Simulation summary

At the HSE06-D3(BJ)//r²SCAN+rVV10 level, the reaction NH3(g) + CH3* → NH2* + CH4(g) (exchange with a surface group; the molecule's H atom bonds to the surface group's C atom, and the rest of the molecule stays on the surface) at a surface Ga atom on H-terminated Al0.25Ga0.75N(0001) apart from the reaction site (H on three top atoms in four, a neighbouring Ga bears H, 1.04 nm² cell) (remark: not checked against measurements; includes a rearrangement after desorption; one random arrangement of the alloy) shows a desorption energy of the gaseous product of -0.06 eV.
At the r²SCAN+rVV10 level, the reaction RuO4 → RuO4* (with its Ru=O added across a bond of the surface's Si, which opens) on amorphous Si3N4 slab terminated by F (4.3 per nm²) and NH (4.3 per nm²) (1.16 nm² cell) (remark: this method missed its lab check on barriers; its edge-sharing tetrahedra may be unusually reactive; one patch of a glass that a learned potential made; the slab has a lower form) shows an activation barrier (from the adsorbed state) of 0.97 eV and a transition-state energy (relative to the separated reactants) of 0.40 eV.
At the r²SCAN+rVV10 level, the reaction O-H* + hexyne → O-(hexyne·H)* (hexyne = 3-hexyne) on amorphous MoO3 with 4.1 OH per nm² (a model of molybdenum's native oxide) (1.46 nm² cell) (remark: this method missed its lab check on barriers; one patch of a glass that a learned potential made) shows an activation barrier (from the adsorbed state) of 0.76 eV and a transition-state energy (relative to the separated reactants) of 0.16 eV.
According to optB88-vdW//rev-vdW-DF2, TiBr3 adsorbed on the N/Ti-terminated TiN(100) surface (remark: the same calculation in rev-vdW-DF2 missed its lab check on binding energies) has a harmonic free energy of adsorption at 10 Pa (200 °C) of -2.03 eV, a harmonic free energy of adsorption at 10 Pa (300 °C) of -1.75 eV and a harmonic free energy of adsorption at 10 Pa (400 °C) of -1.47 eV.
At the DFT (r2SCAN) level, the (21-33) twin boundary in AlB2-type TiB2 shows a radius of the largest interstitial hole, to the nearest nucleus of 1.97 Å.
According to r²SCAN-D4//ωB97X-D3(BJ), the gas-phase protolysis GeH4 + CH3OH → GeH3OCH3 + H2 has a reaction enthalpy at 298 K of -16.2 kJ/mol.
At the transition-state theory on optB88-vdW//r²SCAN+rVV10 level, the reaction HfCp(NMe2)3 → C11H22HfN3* + H* (by C-H scission; HfCp(NMe2)3 = (cyclopentadienyl)tris(dimethylamido)hafnium) at a full inhibitor layer of trimethoxy(phenyl)silane (bound by SiPh(OMe)3 → SiC9H13O3* + ½ H2; 1.3 per nm²) on clean W(110) surface (1.48 nm² cell, gas at 10 Pa) (remark: not checked against measurements; assumes that the H is carried off; other bonds change too; with estimated vibrations) shows a log10 of the net rate per site in s⁻¹, ignoring competing reactions (150 °C) of -1.9, a log10 of the net rate per site in s⁻¹, ignoring competing reactions (250 °C) of -2.4 and a log10 of the net rate per site in s⁻¹, ignoring competing reactions (350 °C) of -3.1.
At the r²SCAN on r²SCAN+rVV10 geometries level, the adsorbed product of the step O-MoCl4* + BEt3 → O-MoEtCl3* + BEt2Cl (earlier: MoCl5 binds at O-H and loses Cl as HCl) on hydroxylated α-cristobalite SiO2(101) (single silanols, 4.9 OH/nm²) (coverage 0.61 per nm²) (remark: the product may have lower forms) shows a shift of the vacuum level by the adsorbate (relative to the adsorbate-free surface) of -0.11 eV.
At the DFT-PBEsol level, Sn_Ru in B2 AlRu (remark: not checked against measurements) shows a relaxation volume of 8.4 Å³, a slope of the formation energy with tensile biaxial strain in the (001) plane of -121 meV/% and a slope of the formation energy with tensile strain under uniaxial stress along [100] of -41 meV/%.
According to DFT-PBEsol, a periodic (110) heterostructure of rutile-structured TiO2 and ZrO2 (2 and 2 cation planes in turn, stress-free, space group P-1, the ideal rutile cell's axes a ≤ b) (remark: not checked against measurements) has a lattice constant a of 4.750 Å, a lattice constant b of 4.758 Å, a lattice constant c of 3.125 Å, a volume per formula unit of 35.29 Å³ and a largest deviation of a cell angle from 90° of 1.7 degrees.
At the HSE06 (partly with r²SCAN force constants) + T-matrix and Boltzmann transport level, Se_As in zincblende AlAs (F-43m) (charge +1, no free-carrier scattering) (remark: the same calculation in r2SCAN missed its lab check on dopants that give free carriers; the defect's scattering is probably a little low; the change in the bonds probably reaches beyond the atoms calculated) shows a threshold defect concentration (lowering the lattice thermal conductivity at 300 K by 10%) of 7.8e+19 cm⁻³.
At the r²SCAN on HSE06 geometries level, C on Al's site in alpha-Al2O3 (R-3c) (charge +3, spin 1, about C1 symmetry) shows a net spin on all the Al atoms of -0.04 electrons, a net spin on all the C atoms of 0.00 electrons and a net spin on all the O atoms of 2.04 electrons.
At the DFT-PBEsol level, Ti-doped tetragonal ZrO2 (P42/nmc) with 6.25% of the cation sites substituted (clamped to the polar phase's (001) plane at -1% biaxial strain, in its own lowest orientation, one quasi-random Zr30Ti2O64 cell) (remark: the same calculation in r2SCAN+rVV10 missed its lab check) shows a mean static permittivity (at fixed strain) of 50.7, a static permittivity normal to the film (at fixed strain, with its fourfold axis in the film's plane) of 69.9, a lowest principal static permittivity (at fixed strain) of 20.0, a middle principal static permittivity (at fixed strain) of 58.6 and a highest principal static permittivity (at fixed strain) of 73.4.
According to ωB97M-V//ωB97X-D3(BJ), the gas-phase dissociative electron attachment e⁻ + SnH2Et → SnH2 + C2H5⁻ (remark: not checked against measurements) has a thermochemical threshold energy at 0 K of 1.79 eV.
According to rev-vdW-DF2, Mo(CO)4/MoSi2(10-11) (hexagonal phase, Si termination) has a longest Mo-C bond length within the adsorbate of 2.15 Å and a longest C-O bond length within the adsorbate of 1.36 Å.
According to harmonic transition-state theory on rev-vdW-DF2, Ir(CH2CHCH2)(CO)3(ads) → Ir(CH2CHCH)(CO)3(ads) + H(ads) on IrAl(110) with mixed Al/Ir termination (remark: this method missed its lab check on barriers) has a log10 of the forward rate constant in s⁻¹ (200 °C) of 5.8, a log10 of the forward rate constant in s⁻¹ (300 °C) of 7.1, a log10 of the forward rate constant in s⁻¹ (400 °C) of 8.1, a log10 of the backward rate constant in s⁻¹ (300 °C, per site at unit coverages) of 5.8 and a log10 of the reaction probability per collision from the gas (300 °C) of 0.0.
At the rev-vdW-DF2 level, CH3CH(CH2)NCHCNCCH2* decomposition to CH3CH(CH2)NCHCNC* + CH2* on an Ni-terminated δ-Ni2Si(100) slab with axes labelled so that b < a < c (remark: this method missed its lab check) shows an activation barrier from the adsorbed reactant of 1.42 eV.
At the r²SCAN+rVV10 level, O2 on Te's site in free-standing monolayer 2H-MoTe2 (remark: such values missed their lab check) shows a transition level above valence band (-1/-2) of 1.81 eV, a transition level below conduction band (-1/-2) of -0.64 eV and a transition level relative to the vacuum level (-1/-2) of -3.27 eV.
According to r²SCAN+rVV10, Na adatom on a free-standing 1H-MoS2 monolayer with a nearest-neighbour S divacancy in the top layer (where it lands from above) (remark: this method missed its lab check) has a height above the sheet's mid-plane of 2.81 Å.
According to r²SCAN+rVV10 on rescaled rev-vdW-DF2 geometries, Ir in place of one Cu atom 3.5 Å below the Al-terminated θ-CuAl2(001) surface (remark: the same calculation in rev-vdW-DF2 missed its lab check on pure metals) has a substitution energy (Ir taken from solid Ir, Cu returned to solid Cu) of -1.82 eV.
According to DFT (r2SCAN), NiSi (Pnma) (MnP-type structure, axes b < a < c, in tension along [101], other stresses relaxed) (remark: past the peak, where the crystal may have given way) has a transverse strain (along [010], at 4.1% tensile strain) of -4.6 %.
According to RPBE//rev-vdW-DF2, CH2CC(ads) → CHCC(ads) + H(ads) on CoAl(110) with mixed Al/Co termination has an activation barrier from the adsorbed reactant of 1.12 eV.
According to optB88-vdW//r²SCAN+rVV10, benzenethiol adsorbed on clean Mo(110) surface (1.12 nm² cell) (remark: not checked against measurements) has a molecular adsorption energy (negative if bound) of -3.12 eV.
According to harmonic transition-state theory on r²SCAN+rVV10//rev-vdW-DF2, *Al(CH3CH(CH2)CH3)(acac) → *Al(acac) + *CH3CH(CH2)CH3 over Al3Sc(111) (Al/Sc termination, acac = acetylacetonate) (acac: acetylacetonate) (remark: the same calculation in rev-vdW-DF2 missed its lab check on barriers) has a log10 of the forward rate constant in s⁻¹ (200 °C) of 1.3, a log10 of the forward rate constant in s⁻¹ (300 °C) of 3.5, a log10 of the forward rate constant in s⁻¹ (400 °C) of 5.0 and a log10 of the backward rate constant in s⁻¹ (300 °C, per site at unit coverages) of 6.9.